clean C54 TiSi₂(001) surface, surface Ti atom (bonded to 8 Si, and to F of the adsorbate; level with the adsorbate-free surface's top heavy atom) beside intact adsorbed hexafluoroacetylacetone (enol), coverage = 0.64/nm2 by RPBE ΔSCF on r2SCAN+rVV10 geometries (remark: its lab check passed, but had no case like this; the thin slab distorts; the surface is metastable, as it has a lower form; its calibration, in a metal, may not carry over) => core-level Ti 2p3/2 binding energy (from the Fermi level, calibrated to one measured line) 453.88 eV
clean TiN(100), surface Ti atom (bonded to 5 N, and to O of the adsorbate; 0.1 Å below the adsorbate-free surface's top heavy atom) beside intact adsorbed EtCOOH, coverage = 0.86/nm2 by r2SCAN ΔSCF on r2SCAN+rVV10 geometries (remark: its lab check passed, but had no case like this; its calibration, in a metal, may not carry over; at best metastable, as a reacted form is lower) => core-level Ti 2p3/2 binding energy (from the Fermi level, calibrated to one measured line) 454.92 eV